Computed values

compound  space group  functional  calculated Eg (direct) [eV]  calculated E_gap with SO coupling [eV]  ρ [g/cm3]  E_hull (compound itself excluded from the hull) [meV atom⁻¹]
Mg2AlTaO6  R3  HSE06 hybrid DFT  6.30  6.21  5.74  36